DFT-LDA run on monoclinic PbGe in C2/m, at 2 GPa (remark: without LO-TO splitting) finished: highest phonon wavenumber at q = 0 (without LO–TO splitting) = 267 cm⁻¹
HSE06 hybrid DFT run on hexagonal Ba3NP in P6_3/mmc finished: formation enthalpy = -0.77 eV/atom
r2SCAN meta-GGA run on cubic TaRhCo4 in F-43m finished: computed bandgap energy = 0.00 eV
SG4 run on orthorhombic Ti3Ni3InGa2 in Amm2 finished: density of electronic states g(E) within roughly 0.4 eV on either side of the Fermi level = 0.653 states/eV per atom, enthalpy of mixing ΔH_mix from the P-62m end members TiNiGa and TiNiIn = 4.537 meV per atom